First-principles data

PBE predicts that tetragonal ordered CsCl0.2Br0.8 (100) [#87] (11.3 Å thick layer) has an electron affinity (EA) of 0.68 eV.
HSE06 predicts that monoclinic LaYSc2O6 (010) [#8] (5.2 Å thick layer) has an electron affinity (EA) of 1.34 eV.
LDA gives a two-dimensional (2D) nanosheet of monoclinic WMoS2Se2 [#8] (3 monolayers) (remark: doubtful) an electron affinity (EA) of 4.37 eV.
PBE predicts that tetragonal ordered Mg0.5Cd0.5Se (110) [#122] (12.7 Å thick layer) has an electron affinity (EA) of 4.11 eV.
rev-vdW-DF2 predicts that a sheet of CrSBr has an electron affinity (EA) of 5.44 eV.
HSE06@PBE gives a slab cut parallel to the (11-20) plane of KBiS2 (≈10-Å-thick layer) an electron affinity (EA) of 2.95 eV.
PBEsol gives cubic BN (110) [#216] (3.8 Å thick layer) an electron affinity (EA) of 5.87 eV. In the lab, BN (cubic, F-43m) shows an electron affinity of -0.3 eV.
PBEsol gives a slab cut parallel to the (11-20) plane of ordered Ga0.5Al0.5P (~8 Å slab cut parallel to {110} of the cubic parent structure, with As occupying the outermost P sites) an electron affinity (EA) of 4.26 eV.
PBEsol+D3 predicts that trigonal Ga3Al3As2PSb3 (10-10) [#157] (6.3 Å thick layer) has an electron affinity (EA) of 4.69 eV.
r2SCAN gives a two-dimensional (2D) nanosheet of 3R-WS2 [#160] (3 monolayers) (remark: doubtful) an electron affinity (EA) of 3.96 eV.
revPBE+D3 predicts that a two-dimensional (2D) nanosheet of rhombohedral BiSbI6 [#146] (3 monolayers) has an electron affinity (EA) of 3.56 eV.
PBEsol predicts that orthorhombic InAl2P2As (100) [#44] (6.0 Å thick layer) has an electron affinity (EA) of 4.98 eV.
r2SCAN gives the (110) surface of zinc-blende HgSe [F-43m] (17.4 Å film) an electron affinity (EA) of 5.16 eV.
LDA gives a sheet of WMoSe4 [Cm] (1 layer) an electron affinity (EA) of 4.03 eV.
PBE predicts that orthorhombic Sc2AlN3 (001) [#71] (18.5 Å thick layer) has an electron affinity (EA) of 2.66 eV.
r2SCAN gives orthorhombic Si2CGe (100) [#31] (10.1 Å thick layer) an electron affinity (EA) of 4.69 eV.
PBEsol predicts that orthorhombic In3Ga2P3As2 (010) [#44] (8.2 Å thick layer) has an electron affinity (EA) of 4.09 eV.
PBE gives the (11-20) surface of NaBiSSe [R3m] (8.2 Å film) an electron affinity (EA) of 3.11 eV.
PW91 gives orthorhombic ordered SnS1.5Se0.5 (110) [#44] (5.2 Å thick layer) an electron affinity (EA) of 4.45 eV.
r2SCAN+rVV10 gives trigonal In3NP2 (11-20) [#156] (7.9 Å thick layer) an electron affinity (EA) of 4.49 eV.
r2SCAN+rVV10 predicts that a two-dimensional (2D) nanosheet of rhombohedral SnBiSbTe4 [#160] (thickness 1 layer) (remark: doubtful) has an electron affinity (EA) of 4.29 eV.
revPBE gives the (100) surface of PNbS4 [I-4] (5.6 Å film) (remark: doubtful: the cells may differ in a second way, such as a distortion that only some of them made, so their differences needn't come from the stated change) an electron affinity (EA) of 4.68 eV.
PBE+D3 predicts that a two-dimensional (2D) nanosheet of monoclinic Bi2InSbTe6 [#6] (2 monolayers) (remark: doubtful) has an electron affinity (EA) of 4.83 eV.
LAK gives scrutinyite-type SnO2 (001) (7.9 Å thick layer) an electron affinity (EA) of 6.37 eV. Experimentally, SnO2 (P42/mnm) has an electron affinity of 4.8 eV.
rSCAN gives trigonal Al2NP (11-20) [#156] (8.6 Å thick layer) an electron affinity (EA) of 3.78 eV.
LDA gives a sheet of Ga4TeSeS2 (remark: doubtful) an electron affinity (EA) of 4.30 eV.
HSE06 predicts that wurtzite HgTe (10-10) (12.0 Å thick layer) has an electron affinity (EA) of 4.26 eV. As measured, HgTe (F-43m) has an electron affinity of 5.5 eV.
PBE+D4 predicts that trigonal ordered Cd0.5Zn0.5Te (11-20) [#156] (6.6 Å thick layer) has an electron affinity (EA) of 3.51 eV.
PBEsol gives orthorhombic ordered In0.5Ga0.5N (010) [#26] (17.7 Å thick layer) an electron affinity (EA) of 4.77 eV.
LDA predicts that a slab cut parallel to the (110) plane of ordered K0.5Na0.5H (~10 Å slab cut parallel to {100} of the cubic parent structure, with Rb occupying the outermost K sites) has an electron affinity (EA) of 0.96 eV.
HSE06@PBE gives the (10-10) surface of LaYO3 [R32] (3.5 Å film) an electron affinity (EA) of 1.47 eV.
PBE gives rhombohedral ordered Sc0.75Al0.25N (11-20) [#166] (6.3 Å thick layer) an electron affinity (EA) of 2.54 eV.